Calculated properties

DFT (r2SCAN) run on FeMnLaC₂ [I4̄m2] finished: magnetisation = 0.50 T, spin polarisation at Fermi level = -14 %
DFT (r2SCAN) run on Y2CoRhB2N2 [P-4m2] finished: plasma frequency = 2.99 eV, rms Fermi velocity = 4.72 ×10⁵ m/s, resistivity times mean free path = 27.6 ×10⁻¹⁶ Ω m², lowest plasma frequency = 2.84 eV, highest plasma frequency = 3.07 eV, resistivity times mean free path along best axis = 24.5 ×10⁻¹⁶ Ω m²